Simulation summary

revM06 gives hexagonal ordered In₀.₅Sc₀.₅N (space group P-6m2, #187) a calculated bandgap energy of 2.9 eV.
LDA predicts that trigonal Cr₃N₆NbTi₂ (space group P3m1, #156) has a net spin moment of 0.5 μB/atom.